Calculated properties

DFT-r2SCAN run on monoclinic NbSc4Sr2Ba3O13 in #10 finished: shear modulus = 69 GPa, Young's modulus = 174 GPa
DFT-r2SCAN run on Co4Ge in R-3m finished: shear modulus = 84 GPa, Young's modulus = 221 GPa
DFT-PBEsol run on monoclinic Zr2CuN2S2 in #10 finished: shear modulus = 42 GPa, Young's modulus = 113 GPa
DFT-r2SCAN run on orthorhombic Zn3Be9As4Te6 in #21 finished: shear modulus = 44 GPa, Young's modulus = 109 GPa
r2SCAN+U run on Pt2AuCrO6 in C2/m finished: shear modulus = 31 GPa, Young's modulus = 85 GPa
DFT-PBEsol run on tetragonal ordered Hf0.5Zr0.5GeO4 in #82 finished: shear modulus = 93 GPa, Young's modulus = 246 GPa
DFT-r2SCAN run on monoclinic Lu4CaNaRbO8 in #11 finished: shear modulus = 31 GPa, Young's modulus = 81 GPa
r2SCAN+rVV10 run on rhombohedral AcRbS2 in #166 finished: shear modulus = 22 GPa, Young's modulus = 56 GPa
DFT-r2SCAN run on Sr2BN2F in Pnma finished: shear modulus = 27 GPa, Young's modulus = 73 GPa
DFT-r2SCAN run on Ti3Cd2Al in P4mm finished: shear modulus = 47 GPa, Young's modulus = 122 GPa
DFT-r2SCAN run on triclinic Al3Mg5CaK3P8 in #1 finished: shear modulus = 34 GPa, Young's modulus = 84 GPa
r2SCAN+rVV10 run on triclinic N3H12CsSn4Cl12 in #1 finished: shear modulus = 4 GPa, Young's modulus = 10 GPa
r2SCAN+rVV10 run on cubic In32GeBi30Te in #215 finished: shear modulus = 17 GPa, Young's modulus = 44 GPa
r2SCAN+U run on orthorhombic Mo2TiMnMg2Sr2Ba4O18 in #71 finished: shear modulus = 91 GPa, Young's modulus = 227 GPa
DFT-r2SCAN run on K3GdBr6 in P21/c finished: shear modulus = 6 GPa, Young's modulus = 15 GPa
DFT-r2SCAN run on ThCo4Pb in I-4m2 finished: shear modulus = 37 GPa, Young's modulus = 99 GPa
DFT-r2SCAN run on monoclinic U2Sr3N6 in #12 finished: shear modulus = 32 GPa, Young's modulus = 88 GPa
DFT-PBEsol run on MgSeO3·3H2O in P213 finished: shear modulus = 13 GPa, Young's modulus = 33 GPa
DFT-r2SCAN run on tetragonal Pt7Rh9Ta4 in #123 finished: shear modulus = 131 GPa, Young's modulus = 341 GPa
DFT-r2SCAN run on orthorhombic Pd13Fe3 in #38 finished: shear modulus = 60 GPa, Young's modulus = 163 GPa
r2SCAN+rVV10 run on LaInAs2 in P3m1 finished: shear modulus = 18 GPa, Young's modulus = 50 GPa
DFT-PBEsol run on rhombohedral Na3C2As in #166 finished: shear modulus = 22 GPa, Young's modulus = 56 GPa
r2SCAN+rVV10 run on trigonal SnSr3Se2S2 in #144 finished: shear modulus = 25 GPa, Young's modulus = 62 GPa
DFT-r2SCAN run on orthorhombic Bi2Ca7SiO6 in #63 finished: shear modulus = 37 GPa, Young's modulus = 92 GPa